First-principles data

Crystal  Symmetry  System  Method  Remark  Result
clean Ni(111)  -  ordered monolayer of the thiol C11H24S (R-SH → RS* + ½ H2, R = undecyl), 3.85 molecules per nm², 1 per cell  optB88-vdW on rev-vdW-DF2 geometries  not checked against measurements; uncertain by about 0.2 μB  change in the ferromagnetic slab's spin magnetic moment on monolayer formation -0.4 μB per molecule
bare Al(111)  -  Zn atom (bonded to 7 Al of the surface) of the adsorbed product of the step ZnEt* → Zn* + Et* (earlier: ZnEt2 dissociates at its bond to Et), coverage 0.91 per nm²  RPBE ΔSCF on r2SCAN+rVV10 geometries  its lab check passed, but had no case like this; its calibration, in a metal, may not carry over; the product may have lower forms  E$_{B}$(Zn 2p3/2) (E$_{F}$ = 0, calibrated to one experimental line) 1021.59 eV
AlGa$_{3}$P$_{4}$  No. 215  interstitial platinum atom, an ordered alloy  r2SCAN with HSE06 band edges  a lower state may be missing  lowest stable net charge 0.00 e
rutile titanium dioxide  No. 136  technetium dopant on a titanium site, net spin 2 μB at charge +1 and 3 μB at charge 0  DD-r2SCAN  depends on the cell's size; the host also self-traps holes; such values missed their lab check  E$_{em}$^vert (h⁺ capture, initial q = 0) 0.59 eV; vertical photoionization energy for hole emission from charge state +1 2.38 eV
a-GaZnO (Ga:Zn = 2:1)  -  O atom (bonded to 3 Ga at 1.86 to 1.91 Å), defect-free, quenched sample 3  LAK on r2SCAN geometries  such values missed their lab check; a learned potential made the glass  nuclear quadrupole coupling constant C_Q of ¹⁷O 4.97 MHz
elementary step NH$_{3}$* → NH$_{2}$* + H* on O-covered Rh(111) with 11.9 preadsorbed O atoms per nm²  -  1.01 nm² cell  harmonic transition-state theory on optB88-vdW//rev-vdW-DF2  the same calculation in rev-vdW-DF2 missed its lab check on clean surfaces' barriers  200 °C forward rate constant, log10(k/s⁻¹) -7.7; 300 °C forward rate constant, log10(k/s⁻¹) -4.0; 400 °C forward rate constant, log10(k/s⁻¹) -1.4; log10 of the reverse rate constant in s⁻¹ at 300 °C, per site at unit coverages 9.4; log10 of the reactive sticking coefficient at 300 °C, neglecting site blocking by the layer -8.0
cubic diamond (carbon)  -  zirconium on a lattice site, in its lowest form at each charge  DD-r2SCAN  -  Ω$_{rel}$ for q = +1 with E$_{F}$ at the valence-band maximum 15.9 Å^3; relaxation volume for q = +1, E$_{F}$ at the CBM 16.7 Å^3; min. slope of formation energy vs. (001) biaxial tensile strain across orientational variants of the defect, q = +1, E$_{F}$ = VBM -851 meV/%; biaxial strain coefficient of the defect formation energy ((001) plane, tensile positive), highest value over all orientations, charge state +1, Fermi energy at the valence-band edge -819 meV/%; minimum ∂E$_{form}$/∂ε over orientations, uniaxial tension along [110] with lateral relaxation, charge state +1, Fermi level at E$_{v}$ -588 meV/%; max. dE_f/dε over orientations (uniaxial stress ∥ [110], tensile ε > 0, q = +1, E$_{F}$ = E$_{VBM}$) -254 meV/%
breakup of free Mn(CF$_{3}$)(CO)$_{5}$⁺ into the CO⁺ fragment ion and its neutral partner Mn(CF$_{3}$)(CO)$_{4}$  -  -  ωB97M-V//ωB97X-D3(BJ)  not checked against measurements; far from the other functionals; the double hybrid and the other functionals disagree  E$_{diss}$ at 0 K 7.12 eV
aqueous cleavage of the Si-C bond of Si(OH)$_{3}$-C$_{2}$H$_{5}$ (a cluster model of a low-k film, as made or after a plasma) by acid hydrolysis with H$_{3}$O⁺  -  3 further explicit waters, etchant at 1 mol/L, dissociative path  r2SCAN-D4/SMD//B3LYP-D4  this method missed its lab check; probably too high, as the hydronium must stay beside the bond  overall free-energy barrier ΔG‡ (25 °C, largest climb from the reactants or any earlier minimum) 152.9 kJ mol⁻¹; per-bond log10 TST rate (rate in s⁻¹) for 1 M etchant at T = 25 °C -14.0
amorphous In-Ga-Zn oxide (In:Ga:Zn = 5:1:6)  -  O atom (bonded to 3 In and 1 Zn; 3.49 Å from the defect) at interstitial H (charge -1; as a hydroxyl; nearest metals Zn at 2.2 Å, Zn at 2.4 Å, In at 2.5 Å, Zn at 2.7 Å and In at 2.7 Å)  r2SCAN  not checked against measurements; a learned potential made the glass; it may ionize in a larger cell; metals trap two of the electrons, and in HSE06 such forms are almost never as stable as charge +1; without the cell's charged background, about 0.2 eV higher per unit of positive charge; with the core hole its sign may differ  initial-state O 1s binding energy relative to the average for oxygen in the defect-free film 0.12 eV; ΔE$_{B}$(O 1s, initial state) with respect to the same site in the defect-free cell 0.07 eV
Ru/o-Hf$_{0.5}$Zr$_{0.5}$O$_{2}$/Ru stack in short circuit ((111)-oriented Pca2_1 film, (0001)-oriented metal)  -  6 cation planes thick, ordered alloy, hcp Ru strained to fit the film, abrupt single-domain model, polarization counted from cubic fluorite, with Ta in place of the metal of the electrode's first plane at its top interface  PBEsol on r2SCAN+rVV10 geometries  not checked against measurements; an electrode reconstructed; such voltages were far off in lab checks, mostly with the wrong sign  built-in voltage V$_{bi}$ (top minus bottom electron barrier, D = 0) -0.56 V
In+Gd co-substituted AlN in the zinc blende structure (cation site fractions: In 16.7%, Gd 16.7%)  -  stress-free, one quasi-random Al32In8Gd8N48 cell  PBEsol  not checked against measurements  total energy relative to the wurtzite structure 39.0 meV per formula unit
the reaction HCOOH* → HCOO* + H* on Mo(321) precovered with 3.6 N(CH3)2 per nm²  -  1.11 nm² cell  r2SCAN+rVV10//rev-vdW-DF2  the same calculation in rev-vdW-DF2 missed its lab check on clean surfaces' barriers  forward activation barrier from the adsorbed reactant 0.49 eV; reverse reaction barrier with respect to separately adsorbed products 2.09 eV; change in apparent activation energy relative to the clean surface, both measured from the gas phase 0.13 eV
the aqueous cleavage of the Si-O bond of Si(OH)F2-OSi(OH)3 (a cluster model of SiO2) by F⁻ with NH4⁺  -  3 further explicit waters, etchant at 1 mol/L, its parts already together, associative path  LC-ωPBE-D3(BJ)/SMD//B3LYP-D4  this method missed its lab check  overall free-energy barrier ΔG‡ (25 °C, largest climb from the reactants or any earlier minimum) 60.7 kJ mol⁻¹; per-bond log10 TST rate (rate in s⁻¹) for 1 M preassociated etchant at T = 25 °C 2.2
(010)-oriented monoclinic HfO$_{2}$ between (110)-oriented molybdenum electrodes with an additional 5.6 oxygen atoms per square nanometre  -  Mo atom (bonded to 1 N at 1.90 Å and 10 Mo at 2.59 to 3.36 Å; bonded to the added N; in the electrode's outer plane) at N on O's site (1.7 Å into the monoclinic HfO2(010) from the electrode's outer plane) in a stack  LAK ΔSCF on r2SCAN geometries  atoms' shifts narrowly missed their lab check; one small model of the interface  Mo 3d5/2 core-electron binding energy (CEBE) from the Fermi level, with one-line calibration to experiment 228.19 eV; Mo 3d binding energy shift with respect to the average peak position within the electrode without the defect 0.00 eV
amorphous InGaZnO4  -  Ga atom (bonded to 4 O; 3.79 Å from the defect) at an O vacancy with one H 3.5 Å away (charge -1; as H on metal; the missing O was bonded to 3 In and 1 Zn; the metals nearest to the vacant site are Zn at 1.5 Å, Zn at 1.7 Å, Zn at 1.8 Å, Zn at 2.4 Å and Zn at 3.2 Å)  r2SCAN  such values missed their lab check; a learned potential made the glass; metals trap two of the electrons, and in HSE06 such forms are almost never as stable as charge +1; includes a lasting rearrangement of the glass  ⁷¹Ga quadrupolar coupling constant C_Q 10.7 MHz; EFG asymmetry parameter η 0.84
N on O's site in amorphous In-Ga oxide (In:Ga = 1:5)  -  -  r2SCAN  a learned potential made the glass; not checked against measurements, and a related check on crystals missed; the sites that gave a value needn't be typical  standard deviation over sites of the reaction energy for filling the O vacancy from ½N$_{2}$ (charge +2 when empty, -1 when filled, Fermi level at the CBM) 1.08 eV
a-Si$_{3}$N$_{4}$ surface (4.3 NH$_{2}$ nm⁻², 4.3 NH nm⁻²)  -  band of the Si-N stretch of NH bonded to Hf and Si (one mode per cell) at the reacting site after the step N-H* + Hf(NMe2)4 → N-Hf(NMe2)3* + HNMe2, 1.2 nm² cell  PBEsol  not checked against measurements; one small patch, and a learned potential made the glass; the product may have lower forms; rough, from few k-points  I$_{IR}$ per cell (in-plane, x + y) 240 km/mol
2H-WS$_{2}$:I (P63/mmc, 6.25% S-site substitution, [I] = 2.3×10²¹ cm⁻³)  -  bulk layered crystal, periodic array of neutral dopants, at the undoped r2SCAN+rVV10 lattice, site symmetry 3m  r2SCAN+rVV10  not checked against measurements  average distance from I to its nearest neighbors 2.788 angstrom; displacement of the I atom from its ideal lattice site 0.40 angstrom; mean undoped-host bond length at the substitution site 2.409 angstrom
gallium nitride  -  complex of a zinc dopant on a gallium site and a manganese dopant on a gallium site, charge -1, spin 2, about Cs symmetry, nucleus: Mn with 4 N at 1.89 to 2.01 Å, part of the defect and with the most spin  HSE06  transition-metal guests' couplings missed their lab check; the orbital term is left out, and may be large  manganese-55 hyperfine tensor eigenvalue closest to zero -66.7 MHz; principal value of A(⁵⁵Mn) with the second-largest magnitude -96.2 MHz; largest-magnitude principal value of the ⁵⁵Mn hyperfine tensor -146 MHz; contact hyperfine coupling of manganese-55 arising from core spin polarization -237 MHz
Si$_{3}$Ge:B (P-4m2, [B] = 3.8×10²⁰ cm⁻³, 1.04% of Si sites)  -  ordered alloy, periodic array of neutral dopants, site beside 4 Si, at the undoped r2SCAN lattice, site symmetry -42m, no spin-orbit coupling  HSE06 on r2SCAN geometries  this method missed its lab check; another form is close in energy, and other methods may prefer it  computed bandgap shift upon doping, measured between the host-like band edges -0.051 eV
CO adsorbed on bare zinc-blende ZnS(110)  -  coverage 0.82 per nm², intact  rev-vdW-DF2//r2SCAN+rVV10  the same calculation in r2SCAN+rVV10 missed its lab check  adsorbate binding energy E$_{b}$ (more negative = stronger binding) -0.40 eV
HZO  No. 7  complex of a tungsten dopant on a hafnium site and a nitrogen dopant on an oxygen site, polar orthorhombic phase, Hf and Zr in alternate (001) planes, charge 0, spin 1/2, on the O site with 2 Hf and 1 Zr at a mean 2.11 Å, about C1 symmetry, nucleus: O with 1 W at 2.01 Å, 1 Hf at 2.05 Å and 1 Zr at 2.19 Å, 2.01 Å from the atom with the most spin  HSE06  -  oxygen-17 hyperfine interaction tensor eigenvalue closest to zero 6.01 MHz; principal component of A(¹⁷O) with the second-largest magnitude -7.57 MHz; largest-magnitude principal value of the ¹⁷O hyperfine tensor 7.91 MHz; core-polarization contribution to the ¹⁷O isotropic hyperfine coupling constant 2.17 MHz
Li+Y co-substituted ZnO in the zinc blende structure (cation site fractions: Li 16.7%, Y 16.7%)  -  stress-free, one quasi-random Zn32Li8Y8O48 cell  PBEsol  not checked against measurements  total energy relative to the wurtzite structure 35.2 meV per formula unit
S-covered Ru(10-10) at a coverage of 2.2 S atoms/nm², starting from the clean surface  -  0.92 nm² cell  r2SCAN+rVV10  from a provisional projection; r2SCAN+rVV10's magnetism here may be an artefact  ⟨ICOHP⟩ of intact Ru–Ru back bonds, before modification, surface Ru sites taking up 1 added S -1.60 eV; mean ICOHP of the intact Ru–Ru back bonds after modification, for surface Ru bonded to 1 added S -1.48 eV
aluminum nitride  -  complex of a magnesium dopant on an aluminum site and a gallium dopant on an aluminum site, charge -1, atom: Ga with 4 N at 1.91 to 1.96 Å, part of the defect  HSE06 ΔSCF on r2SCAN geometries  such values missed their lab check, which had only other elements  Ga 2p core-level shift with respect to Ga_Al in the 0 charge state -0.59 eV
bilayer of ZrSSe (S-Zr-Se from the bottom) in AbC BcA stacking  -  sites lettered from the bottom, anions in capitals  HSE06-D3(BJ) on r2SCAN+rVV10 geometries  not checked against measurements  change in electrostatic potential from the bottom vacuum to the top vacuum -146.9 mV
hydroxylated m-ZrO$_{2}$(-111) slab with 4.5 bridge-bonded OH per nm² of surface  -  surface Zr atom (bonded to 6 O, and to N of the adsorbate; 1.6 Å below the adsorbate-free surface's top heavy atom) beside intact adsorbed imidazole, coverage 0.75 per nm²  PBEsol ΔSCF on r2SCAN+rVV10 geometries  its lab check passed, but had no case like this; its calibration, in a metal, may not carry over; less sure for a transition metal in a compound  Zr 3d5/2 binding energy (referenced to the vacuum level of the adsorbate-free surface, calibrated to one measured line) 185.54 eV
(101) surface of α-cristobalite SiO$_{2}$ with 4.9 Q³ silanols/nm²  -  band of the antisymmetric deformation of CH3 bonded to Si (6 modes per cell) at the reacting site after the step O-H* + SiMe3(NMe2) → O-SiMe3* + HNMe2, 1.6 nm² cell  r2SCAN+rVV10  such values missed their lab check in r2SCAN+rVV10; the product may have lower forms  ω$_{harm}$ (lowest mode of the band) 1431 1/cm; highest harmonic frequency in the band 1469 1/cm; harmonic vibrational frequency for an electric field normal to the surface 1460 1/cm; harmonic wavenumber ν̃ probed by an in-plane electric field 1449 1/cm
4H-silicon carbide  No. 186  complex of a phosphorus dopant on a silicon site and a chlorine dopant on a carbon site, 4H polytype, charge 0, Cs symmetry, local vibrational mode: the highest of 3, mostly of atoms other than the defect's P, in a phonon gap  r2SCAN  its lab check passed, but had no case like this  harmonic wavenumber shift on replacing ¹²C with ¹³C at a neighboring site 1.81 Å from the defect P atom -17.5 1/cm
surface reaction CH$_{3}$CH$_{2}$CH$_{3}$* → CH$_{3}$CHCH$_{3}$* + H* over η2-CuAl(001) (Al/Cu termination, b < c < a setting)  -  -  harmonic transition-state theory on r2SCAN+rVV10//rev-vdW-DF2  the same calculation in rev-vdW-DF2 missed its lab check on barriers  200 °C forward rate constant, log10(k/s⁻¹) -1.2; 300 °C forward rate constant, log10(k/s⁻¹) 1.1; 400 °C forward rate constant, log10(k/s⁻¹) 2.7; log10 of the reverse rate constant in s⁻¹ at 300 °C, per site at unit coverages 1.7; log10 of the reaction probability per incident gas molecule at 300 °C -11.2
fourth transition state in the aqueous cleavage of the Si-O bond of Si(NH2)(OH)2-OSiH3 (a cluster model of silicon oxynitride) by OH⁻ with N(CH3)4⁺  -  3 further explicit waters, etchant at 1 mol/L, its parts already together, associative path; at this point: Si-O breaks  B3LYP-D4/C-PCM  -  interatomic distance r(Si-O) for the bond to the departing group 2.464 angstrom; unsigned wavenumber of the imaginary mode 122 1/cm